Calculated properties

Mo [Im-3m], Cu-P complex formed by replacing two Mo atoms with one Cu and one P, 108-site supercell, pair separation 3.29 Å, lattice-site separation 3.15 Å, 4 common host neighbors by DFT (r2SCAN) → d_min(P-Mo) 2.69 angstrom, off-center displacement of P 0.00 angstrom
Mo3Al [Pm-3n], P migration by the interstitial mechanism, at the highest saddle for diffusion in three dimensions, P next to 6 Mo and 1 Al, host Mo displaced off the lattice sites by DFT (r2SCAN) → d_min(P-Mo) 2.11 angstrom, d_min(P-Al) 2.20 angstrom, distance from P to the nearest ideal Mo lattice site (vacant) 1.30 angstrom, phosphorus hopping distance 1.85 angstrom